Computed values

Task: estimate the DFT-PBEsol result for a substitutional Ag impurity at the Ir site (Ag_Ir) (next to 12 Ir) in Ir7Nb (No. 225) (1 in 28).
Answer: density of states within about 0.4 eV of the Fermi level 0.722 states/eV per atom